{"compound": "amorphous In-Ga oxide (In:Ga = 1:2)", "system": "Ga atom (bonded to 5 O; 3.30 Å from the defect) at an O vacancy (charge +2; the missing O was bonded to 3 Ga; nearest metals Ga at 2.1 Å, Ga at 2.4 Å, Ga at 2.5 Å, In at 3.2 Å and Ga at 3.3 Å)", "method": "DFT (r2SCAN)", "remark": "not checked against measurements; a learned potential made the glass; without the cell's charged background, about 0.2 eV higher per unit of positive charge; with the core hole its sign may differ", "initial-state contribution to the Ga 1s binding energy shift from the average over Ga atoms in the defect-free film [eV]": -0.19, "Ga 1s BE shift (initial state only, same atom, defective minus pristine) [eV]": 0.08}
{"compound": "amorphous In-Ga oxide (In:Ga = 1:5)", "system": "Ga atom (bonded to 5 O; 3.14 Å from the defect) at interstitial H (charge -1; as a hydroxyl; nearest metals Ga at 2.4 Å, Ga at 2.6 Å, Ga at 2.7 Å, Ga at 2.7 Å and Ga at 2.8 Å)", "method": "DFT (r2SCAN)", "remark": "not checked against measurements; a learned potential made the glass; metals trap two of the electrons, and in HSE06 such forms are almost never as stable as charge +1; without the cell's charged background, about 0.2 eV higher per unit of positive charge; with the core hole its sign may differ", "initial-state contribution to the Ga 1s binding energy shift from the average over Ga atoms in the defect-free film [eV]": -0.05, "Ga 1s BE shift (initial state only, same atom, defective minus pristine) [eV]": 0.05}
{"compound": "amorphous Ga2O3", "system": "Ga atom (bonded to 4 O; 3.86 Å from the defect) at an O vacancy holding one H (charge +1; as H on metal; the missing O was bonded to 3 Ga; nearest metals Ga at 1.9 Å, Ga at 2.2 Å, Ga at 2.2 Å, Ga at 3.2 Å and Ga at 3.4 Å)", "method": "DFT (r2SCAN)", "remark": "not checked against measurements; a learned potential made the glass; without the cell's charged background, about 0.2 eV higher per unit of positive charge; with the core hole its sign may differ", "initial-state contribution to the Ga 1s binding energy shift from the average over Ga atoms in the defect-free film [eV]": -0.12, "Ga 1s BE shift (initial state only, same atom, defective minus pristine) [eV]": -0.27}
{"compound": "amorphous GaZnO_x (Ga/Zn = 2/1)", "system": "Ga atom (bonded to 4 O; 2.55 Å from the defect) at interstitial H (charge +1; as a hydroxyl; nearest metals Ga at 2.3 Å, Zn at 2.4 Å, Ga at 2.5 Å, Ga at 2.5 Å and Zn at 2.6 Å)", "method": "DFT (r2SCAN)", "remark": "not checked against measurements; a learned potential made the glass; without the cell's charged background, about 0.2 eV higher per unit of positive charge; with the core hole its sign may differ", "initial-state contribution to the Ga 1s binding energy shift from the average over Ga atoms in the defect-free film [eV]": 0.11, "Ga 1s BE shift (initial state only, same atom, defective minus pristine) [eV]": 0.22}
{"compound": "amorphous GaZnO_x (Ga/Zn = 5/1)", "system": "Ga atom (bonded to 4 O; 3.90 Å from the defect) at an O vacancy (charge 0; the missing O was bonded to 3 Ga; nearest metals Ga at 1.3 Å, Ga at 1.4 Å, Ga at 3.0 Å, Ga at 3.2 Å and Ga at 3.5 Å)", "method": "DFT (r2SCAN)", "remark": "not checked against measurements; a learned potential made the glass; includes a lasting rearrangement of the glass; with the core hole its sign may differ", "initial-state contribution to the Ga 1s binding energy shift from the average over Ga atoms in the defect-free film [eV]": 0.06, "Ga 1s BE shift (initial state only, same atom, defective minus pristine) [eV]": -0.01}
{"compound": "amorphous GaZnO_x (Ga/Zn = 1/1)", "system": "Ga atom (bonded to 4 O; 3.22 Å from the defect) at interstitial H (charge -1; as H on metal; nearest metals Zn at 1.6 Å, Zn at 2.0 Å, Zn at 3.2 Å, Ga at 3.2 Å and Zn at 3.5 Å)", "method": "DFT (r2SCAN)", "remark": "not checked against measurements; a learned potential made the glass; usually not the lowest form at this charge; without the cell's charged background, about 0.2 eV higher per unit of positive charge; with the core hole its sign may differ", "initial-state contribution to the Ga 1s binding energy shift from the average over Ga atoms in the defect-free film [eV]": 0.11, "Ga 1s BE shift (initial state only, same atom, defective minus pristine) [eV]": 0.08}
{"compound": "In-Ga-Zn oxide (amorphous, 1:4:1 metal atomic ratio)", "system": "Ga atom (bonded to 5 O; to 6 O without the defect; 2.35 Å from the defect) at an O vacancy holding one H (charge +1; as H on metal; the missing O was bonded to 3 Ga; nearest metals Ga at 1.7 Å, Ga at 1.9 Å, Ga at 2.4 Å, Ga at 3.6 Å and Ga at 3.8 Å)", "method": "DFT (r2SCAN)", "remark": "not checked against measurements; a learned potential made the glass; without the cell's charged background, about 0.2 eV higher per unit of positive charge; with the core hole its sign may differ", "initial-state contribution to the Ga 1s binding energy shift from the average over Ga atoms in the defect-free film [eV]": 0.27, "Ga 1s BE shift (initial state only, same atom, defective minus pristine) [eV]": 0.44}